tetragonal BeMg3Se4 (I-42m), element: Mg by r²SCAN => field gradient Vzz at Mg 0.93 10²¹ V/m², asymmetry η of the gradient at Mg 0.00, quadrupole coupling of ²⁵Mg 4.45 MHz, frequency of ²⁵Mg's highest NQR line 1.34 MHz